Simulation summary

PET-OMat-S (machine-learned potential) gives the (100) surface of Pt2Si (I4/mmm) (7.9 Å film) an E_surf of 1.5 J m-2.
GGA-PBEsol gives ScInGa₂O₆ (R3, No. 146) (remark: doubtful) a hole effective mass (harmonic mean over directions) of 1.903 m₀.